DFT results

hybrid DFT (HSE06) run on 4H-SiC (space group P63mc), Co on Si's site, 4H polytype, charge -1, spin 2, on the hexagonal site of Si, about Cs symmetry, nucleus: C with 4 Si at 1.87 to 1.89 Å, 4.75 Å from the atom with the most spin, mean of 4 alike (remark: the ground state is unsure) finished: ¹³C hyperfine tensor eigenvalue with the smallest absolute value = 1.15 MHz, principal ¹³C hyperfine coupling constant of intermediate magnitude = 1.19 MHz, largest-magnitude principal value of the ¹³C hyperfine tensor = 3.07 MHz, core spin-polarisation contribution to the ¹³C Fermi contact term = -0.50 MHz
B2GP-PLYP-D3(BJ)//ωB97X-D3(BJ) run on the gas-phase dissociative ionization e⁻ + ScF2 → ScF⁺ + F + 2 e⁻ (remark: not checked against measurements) finished: E_th (thermochemical, 0 K) = 13.07 eV
r2SCAN+rVV10 run on unsupported (211) nanosheet comprising 5 cationic layers of antipolar Pbca-Hf0.5Zr0.5O2, indexed on a 10.0 × 5.2 × 5.1 Å cell, Hf and Zr in alternate planes, with 8 H2O taken up on each face per 90 Å² cell (remark: not checked against measurements; some molecules are loosely bound and turn easily; sensitive to the arrangement of H) finished: percentage change from bulk in the separation of cation layers 1 and 2 (labelled from the surface whose vacuum level is higher) = -0.3 %, percentage change from bulk in the separation of cation layers 2 and 3 (labelled from the surface whose vacuum level is higher) = 0.1 %, percentage change from bulk in the separation of cation layers 3 and 4 (labelled from the surface whose vacuum level is higher) = 0.1 %, percentage change from bulk in the separation of cation layers 4 and 5 (labelled from the surface whose vacuum level is higher) = -0.1 %
ωB97M-V//r2SCAN+rVV10 with a CCSD(T) cluster correction run on otherwise H-saturated Si(110), reaction SiH2CH3* → SiH* + CH4(g) (elimination from an adsorbed fragment; the group's CH3 leaves with one of its own H atoms) at two bonded surface atoms (Si-SiH2CH3 and Si-H), 1.25 nm² cell (remark: not checked against measurements) finished: E_a (relative to the path's starting point) = 2.92 eV, reverse activation barrier measured from the adsorbed final state = 1.03 eV
harmonic transition-state theory on RPBE//rev-vdW-DF2 run on reaction CH2CHCH2(a) → CH2CHCH(a) + H(a) on RhSi(011) in the MnP structure with Si termination (axes b < a < c) finished: log10 k_fwd (s⁻¹) at 200 °C = 3.2, log10 k_fwd (s⁻¹) at 300 °C = 4.8, log10 k_fwd (s⁻¹) at 400 °C = 6.0, log10 of the backward rate constant in site⁻¹ s⁻¹ at 300 °C and unit coverages = 6.7
optB88-vdW//rev-vdW-DF2 run on the reaction MoOF4* + B* → MoOF3* + BF* on Mo(110) precovered with 23.2 B per nm², 1.12 nm² cell (remark: the same calculation in rev-vdW-DF2 missed its lab check on clean surfaces' barriers; the barrier may be too high, as the path starts above the reactants' lowest state; the barrier may be too low, as DFT didn't follow the whole path; DFT didn't follow the whole path) finished: energy barrier measured from the isolated adsorbed reactants = 0.69 eV
r2SCAN+SOC + Boltzmann transport with a constant mean free path run on B2 BePd (space group Pm-3m, #221), r2SCAN structure (remark: the same calculation in r2SCAN missed its lab check; the lattice has imaginary phonons at 295 K in one or more functionals; the mean Hall coefficient's sign depends on the scattering that is assumed) finished: 295 K ordinary Hall coeff. (low field, − for electrons, + for holes) = -0.760 ×10⁻¹⁰ m³/C
hybrid DFT (HSE06) run on interstitial O2 in amorphous In-Ga-O (In:Ga = 1:1), at a site beside a void where it rests at charge 0 as a triplet O2 molecule, with O bonded to no metal, and O bonded to no metal (remark: a learned potential made the glass; not checked against measurements, and a related check on crystals missed; one site in one model) finished: transition level ε(0/-2) measured down from the CBM = 0.73 eV, transition level ε(0/-1) measured down from the CBM = 0.66 eV, transition level ε(-1/-2) measured down from the CBM = 0.79 eV
transition-state theory on rev-vdW-DF2//r2SCAN+rVV10 run on Ru (0001), bare, reaction AlMe2(OiPr) → AlMe(OiPr)* + Me* (AlMe2(OiPr) = isopropoxodimethylaluminium) at a full inhibitor layer of acetylacetone (enol) (bound by Hacac → C5H7O2* + ½ H2; 2.5 per nm²), less one molecule per cell,, 1.57 nm² cell, gas at 10 Pa (remark: not checked against measurements; other bonds change too; with estimated vibrations) finished: log10 of the back-reaction rate constant in s⁻¹ at 250 °C = -0.5
r2SCAN+rVV10 run on amorphous GeS2 network, reaction S-S + HF → S-F + H-S of one molecule with one S-S bond, at one 2.05 Å bond picked for a low transition state and as typical, with the attacked S bonded to 1 S and 1 Ge, and the leaving S to 1 S and 1 Ge at an angle of 100° to the bond (remark: barely checked against measurements; a learned potential made the glass; other bonds change too; probably about 0.2 eV too low, to judge by coupled cluster on molecules; the highest of 2 saddles; a higher saddle may lie on the way) finished: energy of the activated complex relative to the free gas and the bare glass = 2.02 eV, barrier height from the molecule's lowest-energy configuration adjacent to the bond = 2.41 eV
r2SCAN+rVV10 run on bare anatase TiO2(101), etch step *TiBr2 + HBr(g) → *TiBr2-Br + H (on 1 O) (HBr splitting its H-Br bond; once the site has reacted with 2 HBr), 1.16 nm² cell (remark: the reference surface relaxed to a lower form; the site starts with other ligands than the equation's) finished: highest occupied orbital energy of the initial slab on the absolute vacuum scale = -7.54 eV, LUMO level of the slab before the etch step (E_vac = 0) = -5.54 eV
DFT (r2SCAN) run on non-crystalline In–Ga–Zn oxide with [In]:[Ga]:[Zn] = 2:1:3, O atom (bonded to 1 Ga and 3 Zn; to 1 In, 1 Ga and 2 Zn without the defect; 3.63 Å from the defect) at interstitial H (charge -1; as H on metal; nearest metals In at 1.8 Å, In at 2.5 Å, In at 2.9 Å, In at 3.2 Å and Zn at 3.3 Å) (remark: not checked against measurements; a learned potential made the glass; usually not the lowest form at this charge; without the cell's charged background, about 0.2 eV higher per unit of positive charge; with the core hole its sign may differ) finished: O 1s BE shift (initial state only) vs. mean O BE of the defect-free film = 0.05 eV, initial-state O 1s core-level binding energy shift relative to the same atom in the defect-free structure = -0.07 eV
PBE0-D3(BJ) run on gaseous Pd(acnac)2, acnac: 4-methylamino-3-penten-2-onato finished: molecular dipole moment = 0.16 D, E_HOMO = -5.44 eV, calculated HOMO–LUMO gap = 4.66 eV, zero-point energy (ZPE) = 812.2 kJ mol⁻¹, standard absolute molar entropy, 298 K = 598 J/(mol K), harmonic frequency of the strongest IR band = 1579 1/cm
r2SCAN+rVV10 run on adsorbate-free (111) surface of CoSi2 with Si/Co/Si as its top three atomic layers, surface Si atom (bonded to 3 Co and 2 Si, and to C of the adsorbate; 0.1 Å below the adsorbate-free surface's top heavy atom; one of 2 alike) beside intact adsorbed C2H4, coverage 0.91 per nm² finished: length of the shortest silicon–cobalt bond = 2.35 angstrom, distance from Si to its farthest bonded Co neighbor = 2.40 angstrom, smallest bonded Si–Si distance = 2.49 angstrom, longest Si-Si bond distance = 2.51 angstrom, silicon–carbon bond distance to the adsorbate = 1.94 angstrom
rev-vdW-DF2 on r2SCAN+rVV10 geometries run on single Cr atom on freestanding graphene containing a C monovacancy at 6% biaxial tension (remark: the same calculation in r2SCAN+rVV10 missed its lab check) finished: adsorption energy at the most stable site, relative to the isolated atom (positive = bound) = 7.58 eV, energy at the penetration transition state, referenced to the free atom = -6.49 eV, most favourable site energy, adatom on the perfect sheet taken as zero = -6.75 eV, saddle-point energy for permeation through the sheet, relative to an adatom on the pristine sheet = -5.66 eV
rev-vdW-DF2 run on the reaction Al(CH3)2BrCl* → Al(CH3)2Cl* + Br* on Al-terminated Al3Ti(110) (remark: this method puts whole depositions too far uphill; an adsorbate has partly split) finished: ΔE of reaction with adsorbates at infinite separation = 0.06 eV